* Ba₃CaLa₂N₄ (Pm, No. 6), under 6 GPa pressure: WC density of states within about 0.2 eV of the Fermi energy 0.306 states/eV per atom
* infinite-layer SrCuO2 (P4/mmm): HSE12s+SOC density of states within about 0.2 eV of the Fermi energy 0.140 states/eV per atom